CuFeF₄ (space group Cmmm, orthorhombic) / DFT (PBEsol) / net magnetization 0.8 μB/atom
GaAlSb2 (space group R3m) / HSE06@PBE / theoretical smallest direct gap 0.618 eV
1T-TiTe2 (space group P-3m1) / PBE+D3(BJ) / a 3.699 Å / c lattice constant 6.379 Å / density 6.660 g/cc / mean NN distance 2.748 Å / minimum first-shell distance around Te 2.748 Å / longest center-to-vertex distance in the Te coordination polyhedron 2.748 Å; vs measured: a = 3.757 Å (CdI2 type), density 6.34 g/cm³ (hexagonal)
Mg₁₀InPb (space group P-62m, hexagonal) / DFT (PBEsol) / near-Fermi-level density of states (DOS, window half-width ≈ 0.4 eV) 0.429 states/eV per atom